Simulation summary

When the reaction O-WF5* + Me2NNH2 → O-WF4(NHNMe2)* + HF (co-reactant's ligand exchange; following O-H* + WF6 → O-WF5* + HF; the grafted W is bonded to one O of the surface) on (101)-oriented alpha-cristobalite SiO2 with a silanol number of 4.9 OH/nm2 (all single silanols) (1.63 nm² cell) is calculated with r2SCAN+rVV10, the calculated thin-slab E_g including surface states prior to reaction is 3.35 eV, the calculated electronic gap of the thin slab model with its surface states in the TS structure is 3.15 eV and the calculated E_gap (thin slab, incl. surface states, after reaction, any gas product removed) is 3.16 eV. When the etch step (*N)2(*NH)Si(SH) + HCl(g) → (*N)2(*NH)SiCl + H2S(g) (HCl replacing SH) on NH2/NH-terminated β-Si3N4(0001) (6.0 NH2/nm², 6.0 NH/nm²) (1.50 nm² cell) is calculated with HSE06-D3(BJ)//r2SCAN+rVV10, the calculated E_g of the thin slab before reaction, surface states included is 4.36 eV, the energy of the highest occupied state of the initial slab, referenced to vacuum is -5.16 eV, the pre-reaction lowest unoccupied energy level of the slab with respect to vacuum is -0.80 eV, the calculated thin-slab E_gap incl. surface states after reaction and desorption of any volatile product is 4.36 eV, the position of the slab's highest occupied electronic level after the step and loss of any gaseous product (vacuum level set to zero) is -5.14 eV and the E_LUMO of the reacted slab (E_vac = 0, any gas product removed) is -0.77 eV. When the etch step (*C)3Si• + HCl(g) → (*C)3SiCl + H(g) (the dangling bond taking Cl from HCl) on 4H-SiC(0001), with one H on each top Si atom (0.98 nm² cell) is calculated with HSE06-D3(BJ)//r2SCAN+rVV10 (remark: on the hexagonally stacked one of this polytype's two terraces), the calculated E_g of the thin slab before reaction, surface states included is 2.21 eV, the energy of the highest occupied state of the initial slab, referenced to vacuum is -5.63 eV, the pre-reaction lowest unoccupied energy level of the slab with respect to vacuum is -3.42 eV, the calculated thin-slab bandgap (transition state, surface states included) is 1.82 eV, the calculated thin-slab E_gap incl. surface states after reaction and desorption of any volatile product is 3.42 eV and the position of the slab's highest occupied electronic level after the step and loss of any gaseous product (vacuum level set to zero) is -6.67 eV. We ran r2SCAN+rVV10 on the etch step (*Ge)GeH2F + HF(g) + H2O(g) → *GeH + GeH2F2(g) + H2O(g) (HF breaking the last Ge-Ge back bond, with H2O as the proton's relay) on H-Ge(111) surface with each top Ge atom singly terminated (1.25 nm² cell) (remark: its k-points omit Γ, so the gap may be too wide) and found that its calculated E_g of the thin slab before reaction, surface states included is 1.49 eV and its calculated thin-slab E_gap incl. surface states after reaction and desorption of any volatile product is 1.49 eV. We ran HSE06-D3(BJ)//r2SCAN+rVV10 on the etch step (*Ge)2(*SiH)Ge• + CH3Cl(g) → (*Ge)2(*SiH)GeCl + CH3(g) (the dangling bond taking Cl from CH3Cl) on (2×1)-reconstructed Si0.5Ge0.5(100) surface with each dimer atom terminated by one hydrogen atom (1.22 nm² cell) (remark: its k-points omit Γ, so the gap may be too wide; one random arrangement of the alloy) and found that its calculated E_g of the thin slab before reaction, surface states included is 1.24 eV, its energy of the highest occupied state of the initial slab, referenced to vacuum is -5.15 eV, its pre-reaction lowest unoccupied energy level of the slab with respect to vacuum is -3.92 eV, its calculated thin-slab bandgap (transition state, surface states included) is 1.35 eV, its calculated thin-slab E_gap incl. surface states after reaction and desorption of any volatile product is 2.05 eV and its position of the slab's highest occupied electronic level after the step and loss of any gaseous product (vacuum level set to zero) is -5.59 eV. When the etch step (*Si)(*SiH)2Si(OH) + H2O2(g) → (*Si)(*SiH)Si(OH)2 + *SiH(OH) (H2O2 breaking the Si-Si chain bond) on H-Si(110) surface with each top Si atom singly terminated (1.25 nm² cell) is calculated with r2SCAN+rVV10 (remark: its k-points omit Γ, so the gap may be too wide), the calculated E_g of the thin slab before reaction, surface states included is 2.07 eV and the calculated thin-slab E_gap incl. surface states after reaction and desorption of any volatile product is 2.05 eV. We ran HSE06-D3(BJ)//r2SCAN+rVV10 on the reaction O-H* + MgCp2 → O-Mg(C5H5)* + CpH (first ligand exchange) on hydroxylated monoclinic HfO2 (-111) with terminal and bridging OH densities of 2.3 and 2.3 nm⁻² respectively (1.31 nm² cell) and found that its calculated thin-slab E_g including surface states prior to reaction is 5.93 eV, its energy of the slab's highest occupied state with respect to vacuum prior to reaction is -7.75 eV and its lowest unoccupied energy level of the starting slab with respect to vacuum is -1.82 eV. When the etch step CH2F2(g) → CH2F (on 1 Al and 1 O) + F (on 1 Al) (CH2F2 breaking its C-F bond) on bare (1-102)-oriented α-Al2O3 surface (1.22 nm² cell) is calculated with HSE06-D3(BJ)//r2SCAN+rVV10, the calculated E_g of the thin slab before reaction, surface states included is 5.74 eV, the energy of the highest occupied state of the initial slab, referenced to vacuum is -7.38 eV, the pre-reaction lowest unoccupied energy level of the slab with respect to vacuum is -1.64 eV, the calculated thin-slab bandgap (transition state, surface states included) is 4.22 eV and the calculated gap between the highest occupied and lowest unoccupied levels of the thin slab with adsorbed products, including surface states is 5.72 eV.